First-principles data

r2SCAN+rVV10 gives an isolated slab of 6 cation layers cleaved from bulk brookite TiO$_{2}$ parallel to (100) (indexed on a 9.2 × 5.4 × 5.1 Å cell, with 1 × (O added as a peroxide) on each face per 28 Å² cell) (remark: not checked against measurements) a mean cation Bader charge Q$_{B}$ in cation layer 1 from the surface, averaged over the upper and lower faces of 2.24 e, a mean cation Bader charge Q$_{B}$ in cation layer 2 from the surface, averaged over the upper and lower faces of 2.35 e and a mean cation Bader charge Q$_{B}$ in cation layer 3 from the surface, averaged over the upper and lower faces of 2.35 e.
r2SCAN+rVV10 predicts that a free-standing (0001) film of 8 cation layers cut from α (corundum, R-3c) Ga2O3 (indexed on a 5.0 × 5.0 × 13.4 Å cell, bare) (remark: not checked against measurements) has a mean cation Bader charge Q$_{B}$ in cation layer 1 from the surface, averaged over the upper and lower faces of 1.91 e, a mean cation Bader charge Q$_{B}$ in cation layer 2 from the surface, averaged over the upper and lower faces of 1.98 e, a mean cation Bader charge Q$_{B}$ in cation layer 3 from the surface, averaged over the upper and lower faces of 1.97 e and a mean cation Bader charge Q$_{B}$ in cation layer 4 from the surface, averaged over the upper and lower faces of 1.98 e.
r2SCAN+rVV10 gives an unsupported (100) nanosheet comprising 6 cationic layers of antipolar Pbca-ZrO$_{2}$ (indexed on a 10.1 × 5.3 × 5.1 Å cell, with 1 H2O taken up on each face per 27 Å² cell) (remark: not checked against measurements) a mean cation Bader charge Q$_{B}$ in cation layer 1 from the surface, averaged over the upper and lower faces of 2.64 e, a mean cation Bader charge Q$_{B}$ in cation layer 2 from the surface, averaged over the upper and lower faces of 2.67 e and a mean cation Bader charge Q$_{B}$ in cation layer 3 from the surface, averaged over the upper and lower faces of 2.68 e.
r2SCAN+rVV10 predicts that a free-standing (112) film of 8 cation layers cut from tetragonal (P42/nmc) Hf0.5Zr0.5O2 (indexed on a 3.6 × 3.6 × 5.2 Å cell, Hf and Zr in alternate planes, at +3% biaxial strain, bare) (remark: not checked against measurements; it may have no barrier to the lower form; only metastable) has a mean cation Bader charge Q$_{B}$ in cation layer 1 from the surface, averaged over the upper and lower faces of 2.58 e, a mean cation Bader charge Q$_{B}$ in cation layer 2 from the surface, averaged over the upper and lower faces of 2.63 e, a mean cation Bader charge Q$_{B}$ in cation layer 3 from the surface, averaged over the upper and lower faces of 2.68 e and a mean cation Bader charge Q$_{B}$ in cation layer 4 from the surface, averaged over the upper and lower faces of 2.68 e.
r2SCAN+rVV10 gives an unsupported (101) thin film of polar orthorhombic HfO$_{2}$ (space group Pmn21) with a thickness of 6 metal-atom layers (indexed on a 3.4 × 5.1 × 3.8 Å cell, 1×2 cell, with 1 × (O²⁻ added on the positive face and O²⁻ taken off on the negative face) per 52 Å² cell) (remark: not checked against measurements; it may have no barrier to the lower form; only metastable) an average cation Bader charge in cation layer 1 (counted from the positive polar surface) of 2.58 e, an average cation Bader charge in cation layer 2 (counted from the positive polar surface) of 2.65 e, an average cation Bader charge in cation layer 3 (counted from the positive polar surface) of 2.65 e, an average cation Bader charge in cation layer 4 (counted from the positive polar surface) of 2.65 e, an average cation Bader charge in cation layer 5 (counted from the positive polar surface) of 2.65 e and an average cation Bader charge in cation layer 6 (counted from the positive polar surface) of 2.57 e.
r2SCAN+rVV10 predicts that a free-standing (101) film of 5 cation layers cut from rutile (P42/mnm) GeO2 (bare) (remark: not checked against measurements) has a mean cation Bader charge Q$_{B}$ in cation layer 1 from the surface, averaged over the upper and lower faces of 2.45 e, a mean cation Bader charge Q$_{B}$ in cation layer 2 from the surface, averaged over the upper and lower faces of 2.59 e and a mean cation Bader charge Q$_{B}$ in cation layer 3 from the surface, averaged over the upper and lower faces of 2.59 e.
r2SCAN+rVV10 predicts that a freestanding (01$\bar{1}$2)-oriented α-Al$_{2}$O$_{3}$ (corundum structure, R$\bar{3}$c) film 8 cation layers thick (indexed on a 4.8 × 4.8 × 13.0 Å cell, with 2 H2O taken up on each face per 24 Å² cell) (remark: not checked against measurements) has a mean cation Bader charge Q$_{B}$ in cation layer 1 from the surface, averaged over the upper and lower faces of 2.52 e, a mean cation Bader charge Q$_{B}$ in cation layer 2 from the surface, averaged over the upper and lower faces of 2.52 e, a mean cation Bader charge Q$_{B}$ in cation layer 3 from the surface, averaged over the upper and lower faces of 2.52 e and a mean cation Bader charge Q$_{B}$ in cation layer 4 from the surface, averaged over the upper and lower faces of 2.52 e.